First-principles data

NbVMo (P3m1) was studied in DFT (r2SCAN), where its ab-plane electron-phonon resistivity at 300 K equals 14.02 micro-ohm cm, its ρ$_c$ (phonon-limited, 300 K) equals 14.57 micro-ohm cm, its electron-phonon interaction constant lambda equals 0.598 and its average distance an electron travels between collisions at 300 K equals 4.652 nm.
Within DFT (PBEsol), ScTiB4 (P6/mmm) (remark: doubtful: two programs disagree under PBEsol) is found to have an ab-plane electron-phonon resistivity at 300 K of 6.097 micro-ohm cm and a ρ$_c$ (phonon-limited, 300 K) of 7.431 micro-ohm cm.
tetragonal Al$_2$Pd$_3$ (#139) was studied in DFT (r2SCAN), where its ab-plane electron-phonon resistivity at 300 K equals 5.953 micro-ohm cm, its ρ$_c$ (phonon-limited, 300 K) equals 9.140 micro-ohm cm, its electron-phonon interaction constant lambda equals 0.291 and its average distance an electron travels between collisions at 300 K equals 16.52 nm.
Ti3WZn2 (P4/mmm) was studied in DFT (r2SCAN), where its ab-plane electron-phonon resistivity at 300 K equals 29.16 micro-ohm cm, its ρ$_c$ (phonon-limited, 300 K) equals 86.80 micro-ohm cm, its electron-phonon interaction constant lambda equals 0.378 and its average distance an electron travels between collisions at 300 K equals 4.024 nm.